DFT results

According to r²SCAN, NaTl₆In₇S₁₄ (R-3) has a shear modulus of 26 GPa and a Young's modulus of 66 GPa.

At the r²SCAN level, CaO2 (Pa-3) shows a shear modulus of 18 GPa and a Young's modulus of 52 GPa.

According to r²SCAN, ZrAs (Fm-3m) has a shear modulus of 68 GPa and a Young's modulus of 172 GPa.

According to r²SCAN, Ba₂CdNbO₆ (Fm-3m) has a shear modulus of 59 GPa and a Young's modulus of 151 GPa.

At the r²SCAN+rVV10 level, Rb₃AsTe₃ (C2/c) shows a shear modulus of 8 GPa and a Young's modulus of 20 GPa.

At the PBEsol level, AuCdZn₂ (Cmcm) shows a shear modulus of 28 GPa and a Young's modulus of 77 GPa.

According to r²SCAN, WIr₂ (Cmcm) has a shear modulus of 206 GPa and a Young's modulus of 522 GPa.

At the r²SCAN level, MgTeO₄ (Cmmm) shows a shear modulus of 91 GPa and a Young's modulus of 226 GPa.

According to r²SCAN, Be₁₀O₇N₂ (P3m1) has a shear modulus of 169 GPa and a Young's modulus of 404 GPa.

At the r²SCAN+rVV10 level, ordered AlSb₀.₅As₀.₅ (P-4m2) shows a shear modulus of 38 GPa and a Young's modulus of 95 GPa.

According to r²SCAN, CsSnBi (C222₁) has a shear modulus of 7 GPa and a Young's modulus of 18 GPa.

According to r²SCAN, barium metatantalate (Fm-3m) has a shear modulus of 100 GPa and a Young's modulus of 256 GPa.

According to r²SCAN+rVV10, LiMgSb (P4/nmm) has a shear modulus of 14 GPa and a Young's modulus of 36 GPa.

According to r²SCAN, LiSi2As3 (Cmc21) has a shear modulus of 32 GPa and a Young's modulus of 80 GPa.

According to r²SCAN+U, Cs₃Mg₃VW₃O₁₆ (R3c) has a shear modulus of 14 GPa and a Young's modulus of 35 GPa.

At the r²SCAN level, LaOSe (Cmce) shows a shear modulus of 41 GPa and a Young's modulus of 107 GPa.

At the r²SCAN level, CoNi6Cu (Fm-3m) shows a shear modulus of 88 GPa and a Young's modulus of 232 GPa.

At the r²SCAN level, Ba5ZrNb3O13 (I4mm) shows a shear modulus of 78 GPa and a Young's modulus of 200 GPa.

According to r²SCAN, BaCeN₂ (R-3m) has a shear modulus of 47 GPa and a Young's modulus of 123 GPa.

According to r²SCAN, La₂NiN₂ (I4/mmm) has a shear modulus of 54 GPa and a Young's modulus of 141 GPa.

According to r²SCAN, PbSi (F-43m) has a shear modulus of 29 GPa and a Young's modulus of 73 GPa.

According to r²SCAN+U, NiGeO₃ (R-3) has a shear modulus of 106 GPa and a Young's modulus of 273 GPa.

According to r²SCAN, Li₄Pt (I4/m) has a shear modulus of 14 GPa and a Young's modulus of 38 GPa.

At the r²SCAN level, SiB₄O₈ (C2) shows a shear modulus of 120 GPa and a Young's modulus of 286 GPa.